Simulation summary

DFT-r2SCAN predicts that YAl₈ [I4/mmm, no. 139] has a permittivity at 633 nm (ε1) of -29 and a permittivity at 633 nm (ε2) of 38.